According to r²SCAN, Li$_3$Cu$_2$O$_4$ in C2/m has a density of states N(E) averaged over approximately E$_F$ ± 0.4 eV of 0.215 states/eV per atom, an electron spin polarization in an energy window around E$_F$ of 96.79 % and a highest spin magnetic moment among all atomic sites of 0.336 μ_B. According to LDA, a neutral Se interstitial in Ta2TiPt2Se10 in P1 (30-atom cell) has a density of states N(E) averaged over approximately E$_F$ ± 0.4 eV of 0.345 states/eV per atom. According to PBEsol, a manganese-on-rhodium substitution (Mn$_{Rh}$) in RhBiS$_2$ in R$\bar{3}$m (14.3% Mn doping) has a density of states N(E) averaged over approximately E$_F$ ± 0.4 eV of 0.322 states/eV per atom, an electron spin polarization in an energy window around E$_F$ of -23.93 %, a total spin magnetic moment of the cell of 2.783 μ_B and a highest spin magnetic moment among all atomic sites of 2.539 μ_B. According to r²SCAN, TiSnTaS$_6$ in Cm has a density of states N(E) averaged over approximately E$_F$ ± 0.4 eV of 0.325 states/eV per atom. At the r2SCAN+rVV10 level, HfMo$_3$Se$_2$Te$_6$ in P3m1 shows a density of states N(E) averaged over approximately E$_F$ ± 0.4 eV of 0.218 states/eV per atom. At the GAM level, a neutral vacant gallium site (Va$_{Ga}$) in Zr$_{10}$Ga$_3$Bi$_3$ in P$\bar{6}$2m (32-atom supercell) shows a density of states N(E) averaged over approximately E$_F$ ± 0.4 eV of 0.780 states/eV per atom. According to BEEF-vdW, a neutral H interstitial in NbPt7 in C2/m (32-atom cell) has a density of states N(E) averaged over approximately E$_F$ ± 0.4 eV of 0.778 states/eV per atom. At the HSE06 level, a neutral aluminum-on-silver antisite (Al$_{Ag}$) (site 1 of 3) in Ba$_2$Ag$_4$Ga$_3$Al in C222 (30-atom supercell) shows a density of states N(E) averaged over approximately E$_F$ ± 0.4 eV of 0.469 states/eV per atom. At the r²SCAN level, LaPd4Ga in Cmmm shows a density of states N(E) averaged over approximately E$_F$ ± 0.4 eV of 0.332 states/eV per atom. According to r²SCAN, a neutral La-on-Ca antisite in CaLaSe2 in I41/amd (32-atom cell) has a density of states N(E) averaged over approximately E$_F$ ± 0.4 eV of 0.403 states/eV per atom. At the TM level, a scandium-on-niobium substitution (Sc$_{Nb}$) in C15 NbCr$_2$ in Fd$\bar{3}$m (substitution level 1/8) shows a density of states N(E) averaged over approximately E$_F$ ± 0.4 eV of 0.921 states/eV per atom. According to r²SCAN, Sc3Rh2Sn in P4/mmm has a density of states N(E) averaged over approximately E$_F$ ± 0.4 eV of 0.463 states/eV per atom. At the PBEsol level, an aluminum-on-boron substitution (Al$_{B}$) in BaPt$_4$B$_4$ in I4/m (substitution level 1/12) shows a density of states N(E) averaged over approximately E$_F$ ± 0.4 eV of 0.255 states/eV per atom. At the r2SCAN+rVV10 level, a nickel-on-zinc substitution (Ni$_{Zn}$) (4-fold site) in Sr$_2$Zn$_3$InAl$_4$ in C222 (substitution level 1/9) shows a density of states N(E) averaged over approximately E$_F$ ± 0.4 eV of 0.336 states/eV per atom. At the BEEF-vdW level, Y substituting for V in CV2 in P-3m1 (1 in 18) shows a density of states N(E) averaged over approximately E$_F$ ± 0.4 eV of 0.702 states/eV per atom. According to HSE06, HfZr$_4$N in P$\bar{1}$ has a density of states N(E) averaged over approximately E$_F$ ± 0.4 eV of 0.539 states/eV per atom. According to PBEsol, Ca6RhPt in Amm2 has a density of states N(E) averaged over approximately E$_F$ ± 0.4 eV of 0.577 states/eV per atom. According to r²SCAN, an iron-on-cobalt substitution (Fe$_{Co}$) in CaCo$_2$BP in I4mm (substitution level 1/10) has a density of states N(E) averaged over approximately E$_F$ ± 0.4 eV of 0.403 states/eV per atom. According to BEEF-vdW, Nb2GaC MAX phase in P63/mmc has a density of states N(E) averaged over approximately E$_F$ ± 0.4 eV of 0.409 states/eV per atom. At the r²SCAN level, a neutral vacant strontium site (Va$_{Sr}$) in SrAu$_2$AgZn$_2$ in P$\bar{3}$m1 (36-atom supercell) (remark: doubtful) shows a density of states N(E) averaged over approximately E$_F$ ± 0.4 eV of 0.362 states/eV per atom. According to r²SCAN, a neutral vacant silver site (Va$_{Ag}$) (site 1 of 3) in Ag$_5$Al$_3$ in C2/m (24-atom supercell) has a density of states N(E) averaged over approximately E$_F$ ± 0.4 eV of 0.247 states/eV per atom. According to PBEsol, a neutral Ar interstitial in Sr2CaCu2 in P4/mbm (30-atom cell) has a density of states N(E) averaged over approximately E$_F$ ± 0.4 eV of 0.688 states/eV per atom. At the PBEsol level, a neutral vacant zirconium site (Va$_{Zr}$) in ZrNb$_5$N$_6$ in R32 (48-atom supercell) shows a density of states N(E) averaged over approximately E$_F$ ± 0.4 eV of 0.284 states/eV per atom. At the r2SCAN-L level, ZrPtIn2 in P4/mmm shows a density of states N(E) averaged over approximately E$_F$ ± 0.4 eV of 0.455 states/eV per atom.